Calculated properties

C49-structured ZrSi<sub>2</sub>(111) with a TiN(001) overlayer
functional: r2SCAN+rVV10
work of separation W<sub>sep</sub>: 1.28 J/m²
work of adhesion W<sub>ad</sub> (at most 2γ_metal): 1.28 J/m²
Young's contact angle: 106 deg
equilibrium interfacial distance d<sub>0</sub>: 1.73 angstrom

Ti<sub>3</sub>Pt/CdTe(001) Schottky junction
functional: r2SCAN
energy per unit interface area: 0.44 J/m²

Si<sub>3</sub>N<sub>4</sub>(0001) [P6<sub>3</sub>/m]/Mo(111) [Im-3m] junction
functional: r2SCAN+rVV10
remark: this method missed its lab check
film material's bulk k-value (static, out-of-plane): 7.77
bulk ε<sub>∞</sub>,zz of the film material (z along the film normal): 4.09

LaSF(001) [P4/nmm]/In<sub>6</sub>S<sub>7</sub>(101) [P2<sub>1</sub>/m] heterointerface
functional: r2SCAN+rVV10 with HSE06 band edges
valence-band edge of LaSF above that of In<sub>6</sub>S<sub>7</sub>: -2.12 eV
conduction-band edge of LaSF above that of In<sub>6</sub>S<sub>7</sub>: -0.47 eV

NiBi<sub>2</sub>/H-terminated diamond(001) Schottky junction
functional: r2SCAN with HSE06 band edges
remark: this method failed its lab check
Schottky barrier to the conduction band: 4.90 eV
Schottky barrier to the valence band: 0.40 eV

AuZn(100) [Pm-3m]/BAs(100) [F-43m] junction
functional: r2SCAN+rVV10
d<sub>min</sub> (film–substrate): 2.20 angstrom
dipole-induced potential shift at the interface: -1.08 eV

TiAlN<sub>2</sub>(001) [P4/mmm] [rock salt (100)]/AlSb(100) [F-43m] junction
functional: r2SCAN+rVV10
remark: this method failed a lab check: work of separation
work of separation W<sub>sep</sub>: 1.36 J/m²

P41212 Ti5Si4(100) on C2/c Y2SiO5(10-1)
functional: r2SCAN+rVV10
d<sub>min</sub> (film–substrate): 1.98 angstrom
dipole-induced potential shift at the interface: 1.20 eV